First-principles data

[optPBE-vdW] Mg2ZrS3O [#8] (remark: doubtful: the cell and its end members may not have kept one structure): mixing enthalpy with respect to C2/m Mg2ZrO4 and C2/m Mg2ZrS4 = 64.47 meV per atom